Computed values

Formula & Case & Theory & Remark & Reacting H-C distance at the transition state [Å] & Reacting Ru-O distance at the transition state [Å] & Reacting O-H distance at the transition state [Å] & TS Ru–C distance (reacting, shortest of 5) [Å] & Reacting Ru-C distance at the transition state, longest of 5 [Å] \\
\hline
amorphous SiO2 with 4.1 OH per 100 Å² of surface & reaction O-H* + Ru(dmpd)2 → O-Ru(dmpd)* + Hdmpd (Ru(dmpd)2 = bis(2,4-dimethylpentadienyl)ruthenium) at a full inhibitor layer of acetic acid (bound by AcOH + OH* → C2H3O2* + H2O; 3.4 per nm²), less one molecule per cell,, 1.45 nm² cell & r2SCAN+rVV10 & a spectator ligand has slipped on or left its metal; an unconfirmed saddle; one patch of a glass that a learned potential made; the slab has a lower form & 1.41 & 2.30 & 1.31 & 2.09 & 2.33 \\